First-principles data

vdW-DF-C09 predicts that the (11-20) face of lithium silver copper antimonide Li4AgCuSb2 (#160) (4.6 Å thick film) (remark: doubtful: it includes the strain energy of another functional's geometry) has a surface energy per unit area of 0.76 J m⁻².

PBEsol gives the (11-20) face of NbAlMo intermetallic (#156) (9.0 Å thick film) a surface energy per unit area of 2.36 J m⁻².

PBEsol gives the (010) face of titanium vanadium oxide TiVO4 (#65) (6.5 Å thick film) a surface energy per unit area of 0.34 J m⁻².

PBEsol predicts that an E-phase TiNiSi(100) slab (12.3 Å thick film) (remark: doubtful: it includes the strain energy of another functional's geometry) has a surface energy per unit area of 3.08 J m⁻².

SevenNet-0 (machine-learned potential) gives the (010) surface of VMnAlB2 (Amm2) (8.7 Å film) a surface energy per unit area of 2.58 J m⁻².

MACE-MPA-0+D3(BJ) (machine-learned potential) gives a wurtzite InP(11-20) slab (6.3 Å thick film) a surface energy per unit area of 0.72 J m⁻². In experiments on InP (F-43m), the surface energy is 0.86 J/m² (single crystal, (110) face, indentation bend fracture).

PBE gives the (010) face of niobium tungsten silicide NbWSi4 (#65) (16.1 Å thick film) a surface energy per unit area of 2.11 J m⁻².

r2SCAN predicts that the (11-20) surface of LaAlH6 (R-3m) (9.7 Å film) (remark: doubtful: it includes the strain energy of another functional's geometry) has a surface energy per unit area of 0.52 J m⁻².

PET-OMat-S (machine-learned potential) gives the (001) face of Ni3Sn4 intermetallic (#12) (15.0 Å thick film) a surface energy per unit area of 0.84 J m⁻².

PBEsol predicts that the (101) face of titanium antimonide TiSb2 (#140) (8.7 Å thick film) has a surface energy per unit area of 1.08 J m⁻².

PBE gives a Mg6SiGe2(100) slab (#71) (4.5 Å thick film) a surface energy per unit area of 0.69 J m⁻².

PBE predicts that a δ′-Ti2N(001) slab (6.7 Å thick film) has a surface energy per unit area of 1.89 J m⁻².

PET-OMat-S (machine-learned potential) gives a Ta3Ge4Si2(001) slab (#5) (13.4 Å thick film) a surface energy per unit area of 1.75 J m⁻².

MACE-MPA-0 (machine-learned potential) gives a Li2SbNbO6(010) slab (#38) (13.3 Å thick film) a surface energy per unit area of 0.18 J m⁻².

PBE gives a Ni2GeSi(100) slab (#4) (9.2 Å thick film) (remark: doubtful: it includes the strain energy of another functional's geometry) a surface energy per unit area of 0.42 J m⁻².

LDA predicts that a rock-salt ZrN(001) slab (13.7 Å thick film) (remark: doubtful: it includes the strain energy of another functional's geometry) has a surface energy per unit area of 1.82 J m⁻².